First-principles data

Q: What does HSE06 on r2SCAN geometries give for a Zn atom (bonded to 4 O; to 5 O without the defect; 2.79 Å from the defect) at an O vacancy (charge 0; the missing O was bonded to 1 In, 1 Ga and 1 Zn; nearest metals In at 1.7 Å, Zn at 2.0 Å, Ga at 2.1 Å, Zn at 2.8 Å and Ga at 3.1 Å) in amorphous InGaZnO4 (cooled at 3 K/ps) (remark: such values missed their lab check; a learned potential made the glass; it may ionize in a larger cell)?
A: The C_Q (e²qQ/h) of ⁶⁷Zn is 20.4 MHz.